When Ir3NiPd2Sc6 (Cmmm) is calculated with LDA (remark: doubtful: it includes the strain energy of another functional's geometry), the energy of mixing from Sc2IrPd and Sc2IrNi in the P4/mmm structure is 6.652 meV/atom.